DFT results

At the r²SCAN ΔSCF on r²SCAN+rVV10 geometries level, a C atom (in C5H13O2Si; bonded to 2 H, C and Si) of the adsorbed product of the step O-H* + Si(nPr)(OMe)3 → O-Si(nPr)(OMe)2* + MeOH on OH-terminated amorphous SiO2 (4.1 OH nm⁻²) (adsorption density 0.69 nm⁻²) (remark: its lab check passed, but had no case like this; one small patch, and a learned potential made the glass; the surface is metastable, as it has a lower form; the product may have lower forms) shows a core-level C 1s binding energy (from the vacuum level of the adsorbate-free surface, calibrated to one measured line) of 290.38 eV.